Computed values

Sr5LaV2O7N3 (P21, #4), (102) surface plane / DFT-r2SCAN (remark: on (102), with the saddle 0.07 eV below the gas) / DFT-r2SCAN reaction barrier for H2 dissociation starting from the free molecule and clean surface: 0 eV
Lu2BiO2 (I4/mmm, #139), (001) surface plane / DFT-r2SCAN (remark: on (001), next to Bi and Lu) / DFT-r2SCAN reaction barrier for H2 dissociation starting from the free molecule and clean surface: 0.36 eV / r2SCAN H2* dissociation barrier: 0.52 eV / r2SCAN saddle-point energy for H2 dissociation: 0.36 eV
MgRhCuSn (F-43m, #216), (110) surface plane / DFT-r2SCAN (remark: on (110), nearest to Rh) / DFT-r2SCAN reaction barrier for H2 dissociation starting from the free molecule and clean surface: 0.22 eV / r2SCAN saddle-point energy for H2 dissociation: 0.22 eV
KSrZnSiC6 (P-6m2, #187), (0001) surface plane / DFT-r2SCAN (remark: on (0001), next to C and K) / DFT-r2SCAN reaction barrier for H2 dissociation starting from the free molecule and clean surface: 0.78 eV / r2SCAN saddle-point energy for H2 dissociation: 0.78 eV / E_ads(dissociated H2, adjacent fragments, r2SCAN): 0.15 eV
ThSnGe (Cmcm, #63), (021) surface plane / DFT-r2SCAN (remark: on (021), next to Ge, Sn and Th) / DFT-r2SCAN reaction barrier for H2 dissociation starting from the free molecule and clean surface: 0.48 eV / r2SCAN H2* dissociation barrier: 0.62 eV / r2SCAN saddle-point energy for H2 dissociation: 0.48 eV / E_ads(dissociated H2, adjacent fragments, r2SCAN): 0.04 eV
ScGe2 (Cmcm, #63), (111) surface plane / DFT-r2SCAN (remark: on (111), next to Ge and Sc) / DFT-r2SCAN reaction barrier for H2 dissociation starting from the free molecule and clean surface: 0.7 eV / r2SCAN H2* dissociation barrier: 0.89 eV / r2SCAN saddle-point energy for H2 dissociation: 0.70 eV / E_ads(dissociated H2, adjacent fragments, r2SCAN): 0.19 eV
IrCuGe2 (Pnnm, #58), (010) surface plane / DFT-r2SCAN (remark: on (010), nearest to Ir) / DFT-r2SCAN reaction barrier for H2 dissociation starting from the free molecule and clean surface: 0.33 eV / r2SCAN saddle-point energy for H2 dissociation: 0.33 eV
MnRh2Ga2Al2 (R-3m, #166), (01-15) surface plane / DFT-r2SCAN (remark: on (01−15), with the saddle 0.28 eV below the gas) / DFT-r2SCAN reaction barrier for H2 dissociation starting from the free molecule and clean surface: 0 eV